First-principles data

r²SCAN gives triclinic InGaAs2O8 [No. 2] (remark: without LO-TO splitting) a highest-frequency Γ mode without LO–TO splitting of 799 1/cm.
vdW-DF2 gives As3P [P-1] an enthalpy of mixing ΔH_mix with respect to pure Cmce phosphorus and Cmce arsenic of 22.50 meV/atom.
r²SCAN predicts that RbLaSnBr6 [P312] (+2% biaxial strain in the (11-20) plane, other dimensions held) has a lowest zone-centre optic mode frequency (negative when imaginary) of 16.01 1/cm, an ε∞ (isotropic average) of 3.098 and a n∞ (orientational average) of 1.760.
LDA gives trigonal CaInO6I [No. 149] (remark: doubtful: it includes the strain energy of another functional's geometry) an enthalpy of formation of -1.8 eV atom⁻¹.